formula, symmetry, case, method, remark, result
CsCl-type TiRu, -, holes in the valence band, r²SCAN+SOC, "The undoped crystal's own electrons and holes change the coefficient by 10 μV/K or more up to 10²¹ per cm³ at 300 K, up to 10²¹ at 600 K and up to 10²¹ at 900 K, and the second set's often at heavier doping and lower temperature too. Those values hang on the overlap, and on giving electrons and holes the same relaxation time. HSE06 gives these bands no gap", maximum power factor per unit relaxation time (PF/τ) at 300 K 0.55 ×10¹⁰ W/(m K² s); maximum power factor per unit relaxation time (PF/τ) at 600 K 2.3 ×10¹⁰ W/(m K² s); maximum power factor per unit relaxation time (PF/τ) at 900 K 5.2 ×10¹⁰ W/(m K² s)
monoclinic ThC2, -, -, DFT-r2SCAN, -, Δa/a (%) per 1% ΔV/V 0.32; per cent change in b-axis length for a unit-cell volume change of 1 per cent 0.30; % change in c per 1% change in cell volume 0.33
tetragonal ZrOS, P4/nmm, -, DFT-r2SCAN, -, Zr c-axis RMS displacement at 298 K 0.060 Å; rms displacement of Zr perpendicular to c at 298 K 0.055 Å; O c-axis RMS displacement at 298 K 0.066 Å; rms displacement of O perpendicular to c at 298 K 0.064 Å; S c-axis RMS displacement at 298 K 0.060 Å; rms displacement of S perpendicular to c at 298 K 0.070 Å
Al2 O4 Sr1, P21, -, DFT-r2SCAN, -, 46 component of the elastic stiffness tensor in Voigt notation 2.6 GPa
S1 Sc1 Se1, P-1, at a temperature of 600 K, DFT-r2SCAN, -, median phonon MFP for thermal transport 5.8 nm; median velocity of the phonons responsible for heat conduction 2.4 km s⁻¹; median lifetime of heat-carrying phonons 2.4 ps
euclase (BeAlSiO4(OH)), -, conduction electrons, r²SCAN+SOC, -, 300 K Seebeck coefficient when doped to 1e+18 carriers per cubic centimeter -398 μV K⁻¹; 300 K Seebeck coefficient when doped to 1e+19 carriers per cubic centimeter -208 μV K⁻¹; 300 K Seebeck coefficient when doped to 1e+20 carriers per cubic centimeter -67 μV K⁻¹
H1 O2 Y1, P21/m, -, DFT-r2SCAN, -, "single-axis rms displacement u_rms (Y, 0 K) 0.034 Å; single-axis rms displacement u_rms (O, 0 K) 0.058 Å; single-axis rms displacement u_rms (H, 0 K) 0.167 Å"
cubic FeSe2, -, -, DFT-r2SCAN, -, electronic dielectric constant 17.6; lattice contribution to the permittivity ε_latt 4.29; optical index n 4.19; optical birefringence 0.000; below-gap reflectance 0.378; electronic dipole polarizability 9.71 Å³ per formula unit
Ag2CdGeS4, Pmn21, -, r²SCAN+SOC, "The undoped crystal's own electrons and holes change the coefficient by 10 μV/K or more up to 10¹⁸ per cm³ at 900 K, and the second set's often at heavier doping and lower temperature too. Those values hang on the gap, and on giving electrons and holes the same relaxation time. r2SCAN usually makes a gap too narrow. HSE06 gives these bands a gap of 1.75 eV", intrinsic carrier density at 600 K 9.4e+14 cm⁻³; intrinsic carrier density at 900 K 6.4e+16 cm⁻³
Al2 Cu2 S1 Se3, C2, at a temperature of 600 K, DFT-r2SCAN, -, median phonon MFP for thermal transport 65 nm; median velocity of the phonons responsible for heat conduction 2.6 km s⁻¹; median lifetime of heat-carrying phonons 25 ps
CeCo4B4-type DyRh4B4, -, -, DFT-r2SCAN, -, dysprosium phonon band centre 100 cm^-1; rhodium phonon band centre 168 cm^-1; boron phonon band centre 457 cm^-1
BaNiO3-type BaTiS3, -, -, DFT-r2SCAN, has imaginary modes, frequency of the most unstable phonon mode -162 cm^-1